Computed values

An O atom (bonded to 1 In, 1 Ga and 1 Zn; 3.18 Å from the defect) at an O vacancy holding two H (charge 0; as two H on metals; the missing O was bonded to 2 In and 1 Ga; nearest metals Ga at 1.9 Å, In at 2.3 Å, In at 2.3 Å, In at 3.5 Å and Zn at 4.0 Å) in reduced-density amorphous InGaZnO₄ (ρ = 4.75 g cm⁻³) was studied in r²SCAN (remark: not checked against measurements; a learned potential made the glass; with the core hole its sign may differ), where its initial-state O 1s binding-energy shift (relative to its element's mean in the defect-free film) equals -0.32 eV and its initial-state O 1s binding-energy shift (relative to the same atom without the defect) equals -0.05 eV.
polar Pca2₁ ZrO₂ with cation-site Sc and anion-site F fractions of 12.5% and 6.25% respectively (stress-free, one quasi-random Zr28Sc4O60F4 cell) was studied in HSE06 (remark: not checked against measurements), where its lattice constant a equals 5.263 Å, its lattice constant b equals 5.054 Å and its lattice constant c equals 5.093 Å.
the bond scission of adsorbed CH₃N(CH₂)CH₃ that gives CH₃N(CH)CH₃* and H* on copper (111) was studied in harmonic transition-state theory on rev-vdW-DF2 (remark: this method missed its lab check on barriers), where its log10 of the forward rate constant in s⁻¹ (200 °C) equals 3.4, its log10 of the forward rate constant in s⁻¹ (300 °C) equals 5.2, its log10 of the forward rate constant in s⁻¹ (400 °C) equals 6.5 and its log10 of the backward rate constant in s⁻¹ (300 °C, per site at unit coverages) equals 8.5.
Within r²SCAN + T-matrix and Boltzmann transport, an iron atom occupying a zinc lattice site in wurtzite ZnO (space group P6₃mc, hexagonal) (charge +1, 5 unpaired electrons, no free-carrier scattering, 1e20 defects/cm³) (remark: this method missed its lab check on dopants that give free carriers; the defect's scattering is probably a little low; leaves out scattering by the defect's spin or reorientation; the longest shear waves are probably too slow) is found to have a mean phonon-defect scattering rate from the force-constant change alone (0.5 THz) of 0.0037 ns⁻¹ and a mean phonon-defect scattering rate from the force-constant change alone (1 THz) of 0.054 ns⁻¹.
Within detailed balance with unit sticking on RPBE//rev-vdW-DF2, Al/Rh-terminated RhAl(110) with adsorbed Rh(CH₂CHCH₂)(CO)₂ (remark: the same calculation in rev-vdW-DF2 missed its lab check on binding energies) is found to have a log10 of the desorption rate constant in s⁻¹ (200 °C) of 3.7, a log10 of the desorption rate constant in s⁻¹ (300 °C) of 6.3 and a log10 of the desorption rate constant in s⁻¹ (400 °C) of 8.1.
cleavage of the PH(SiH₃)–H bond in gas-phase PH₂(SiH₃) was studied in ωB97M-V//ωB97X-D3(BJ) (remark: not checked against measurements), where its bond dissociation energy at 0 K equals 3.48 eV.
Within r²SCAN, GeO₂/Ge(001) interface with a nearby oxygen vacancy (0.8 Å into the Ge from interface 2, at a site bonded to 2 Ge) (remark: one site in one model; not converged with the cell's size; the same calculation in HSE06 missed its lab check) is found to have an effective correlation energy U (charge -1) of 0.04 eV.
Within r²SCAN+rVV10, a cluster of 5 Bi atoms on a 1L h-BN sheet (lowest heaped or upright form) is found to have a shortest Bi-Bi distance within the cluster of 2.96 Å, a shortest distance to a surface B atom of 3.57 Å, a net Bader charge on the cluster of 0.07 e, a net Hirshfeld spin moment on the cluster of 0.9 μB and an adhesion energy against the free cluster frozen in this shape (positive if bound) of 0.63 eV.
Within transition-state theory on ωB97M-V//PBE0-D3(BJ), the gas-phase reaction GaMe2(nBu) → GaHMe2 + C4H8 (C4H8: 1-butene) (remark: not checked against measurements) is found to have a log10 of the high-pressure rate constant in s⁻¹ (200 °C) of -2.6, a log10 of the high-pressure rate constant in s⁻¹ (300 °C) of 0.2 and a log10 of the high-pressure rate constant in s⁻¹ (400 °C) of 2.1.
Br substituting for one Si atom at a depth of 3.0 Å in Co/Si-terminated CoSi(100) was studied in rev-vdW-DF2, where its height of Br above the clean surface's top atoms equals -2.78 Å, its displacement of Br from the lattice site equals 0.21 Å, its distance from Br to the nearest Co equals 2.28 Å, its distance from Br to the nearest Si equals 2.78 Å, its Bader charge of Br equals -0.30 e and its largest displacement of a host atom equals 0.44 Å.
Within ωB97M-V/C-PCM//B3LYP-D4, the aqueous-phase scission of the Si-C linkage by F⁻ in the SiF₃-CH₃ cluster representing a low-κ organosilicate dielectric (3 further explicit waters, etchant at 1 mol/L, associative path) (remark: this method missed its lab check) is found to have a Gibbs energy of the reactant complex relative to the separated reactants (25 °C) of 40.7 kJ/mol, a Gibbs energy of the first transition state relative to the separated reactants (Si-F forms and Si-O forms, 25 °C) of 95.1 kJ/mol, a Gibbs energy of the intermediate relative to the separated reactants (adduct, 25 °C) of 11.9 kJ/mol, a Gibbs energy of the second transition state relative to the separated reactants (Si-C breaks and H transfer, 25 °C) of 116.2 kJ/mol and a Gibbs energy of the product complex relative to the separated reactants (25 °C) of -110.9 kJ/mol.
(In, Ta) co-doped monoclinic HfO₂ (P21/c) with 12.5% In and 12.5% Ta on the cation sites (stress-free, one quasi-random Hf24In4Ta4O64 cell) was studied in r²SCAN+rVV10 (remark: not checked against measurements), where its mean optical permittivity equals 4.68.